Calculated properties

DFT (r2SCAN) gives SrTi2O5 [C2] a shortest Ti–O bond length of 1.75 Å and a shortest Sr–O bond length of 2.52 Å.
r2SCAN+rVV10 gives Sb2Te2Se [R3m] a shortest Sb–Se bond length of 2.83 Å and a shortest Sb–Te bond length of 2.98 Å.
DFT (r2SCAN) gives monoclinic LiVO3 [C2/c] a shortest V–O bond length of 1.63 Å and a shortest Li–O bond length of 1.98 Å.
r2SCAN+rVV10 predicts that ScInS3 [P21/m] has a shortest In–S bond length of 2.39 Å and a shortest Sc–S bond length of 2.54 Å.
DFT (r2SCAN) predicts that LiUN2 [I41/amd] has a shortest Li–N bond length of 2.24 Å and a shortest U–N bond length of 2.24 Å.
r2SCAN+U gives Rb2NaCoF6 [Immm] a shortest Co–F bond length of 1.91 Å, a shortest Na–F bond length of 2.27 Å and a shortest Rb–F bond length of 2.95 Å.
r2SCAN+rVV10 predicts that Ce(H2PO2)3·H2O [P-1] has a shortest H–O bond length of 0.98 Å, a shortest H–P bond length of 1.41 Å, a shortest P–O bond length of 1.51 Å and a shortest Ce–O bond length of 2.41 Å.
DFT (r2SCAN) gives Ba2SrO3 [P-3m1] a shortest Sr–O bond length of 2.64 Å and a shortest Ba–O bond length of 2.74 Å.